Calculations on CoLi2GeO4 [#7] with PBE yield a mass per unit volume of 3.88 g/cm³, a signed distance to the hull of all other phases (positive above) of 49 meV per atom and a cohesive energy Ec of 4.71 eV per atom.
Calculations on CrMnCs2O4 [#20] with PBE yield a mass per unit volume of 4.68 g/cm³, a signed distance to the hull of all other phases (positive above) of 116 meV per atom and a cohesive energy Ec of 4.43 eV per atom.